First-principles data

Calculations on tetragonal (P42/nmc) ZrO2 with Ti on 12.5% of the cation sites (clamped to the polar phase's (111) plane at -2% biaxial strain, in its own lowest orientation, one quasi-random Zr28Ti4O64 cell) with HSE06 on r²SCAN+rVV10 geometries (remark: not checked against measurements; the tetragonal cell is distorted, and is tetragonal only on average) yield a calculated energy band gap (counting any defect levels) of 4.79 eV.
Calculations on La-substituted m-phase Hf₀.₅Zr₀.₅O₂ (P21/c) with a La cation fraction of 6.25% and a compensating O-vacancy fraction of 1.56% (Hf₁₅Zr₁₅La₂O₆₃ SQS supercell, one configuration, matched to the polar phase's (001) plane at +2% biaxial strain, own lowest-energy orientation) with HSE06 on r²SCAN+rVV10 geometries (remark: not checked against measurements) yield a calculated energy band gap (counting any defect levels) of 4.99 eV.